First-principles data

r²SCAN+rVV10 gives monoclinic InSe (C2/m) (at 1 GPa) a computed band gap of 1.02 eV. When InSe (γ, R3m) at ambient pressure is measured, the band gap is 1.29 eV.